DFT results

[r2SCAN] Sr2InIrO6 double perovskite: electric field gradient Vzz at Sr = -5.21 ×10²¹ V/m², (Vxx − Vyy)/Vzz at the Sr site = 0.26, Sr NQCC (absolute value) = 38.4 MHz, highest pure quadrupole resonance frequency of strontium = 6.37 MHz, electric field gradient Vzz at In = 6.23 ×10²¹ V/m², (Vxx − Vyy)/Vzz at the In site = 0.25
[r2SCAN+U+rVV10] In3CrCl6 in R-3c: electric field gradient Vzz at In = -3.29 ×10²¹ V/m², (Vxx − Vyy)/Vzz at the In site = 0.52, In NQCC (absolute value) = 61.5 MHz, highest pure quadrupole resonance frequency of indium = 10.0 MHz, electric field gradient Vzz at Cr = -0.03 ×10²¹ V/m², (Vxx − Vyy)/Vzz at the Cr site = 0.00
[r2SCAN] Ba2Cu2SeSF2 in P4mm: electric field gradient Vzz at S = -2.40 ×10²¹ V/m², (Vxx − Vyy)/Vzz at the S site = 0.00, S NQCC (absolute value) = 4.03 MHz, highest pure quadrupole resonance frequency of sulfur = 2.01 MHz, electric field gradient Vzz at F = 1.23 ×10²¹ V/m², (Vxx − Vyy)/Vzz at the F site = 0.04
[r2SCAN+rVV10] Rb2UO2S2 in C2/m: electric field gradient Vzz at Rb = -1.20 ×10²¹ V/m², (Vxx − Vyy)/Vzz at the Rb site = 0.41, Rb NQCC (absolute value) = 3.86 MHz, highest pure quadrupole resonance frequency of rubidium = 1.98 MHz, electric field gradient Vzz at U = 49.6 ×10²¹ V/m², (Vxx − Vyy)/Vzz at the U site = 0.66